compound, symmetry, case, theory, remark, result
NaCuCo2O4, "P-1, No. 2", -, DFT (PBEsol), doubtful: it relaxed to a cell whose proportions differ from the given one's by over 8%, hole mass (harmonic mean over directions) 2.031 m_e
ZrTa4C5 (010) surface, "Immm, No. 71", 6.8 Å thin film, DFT (PBE), -, density of states within about 0.2 eV of the Fermi level 0.364 states/eV per atom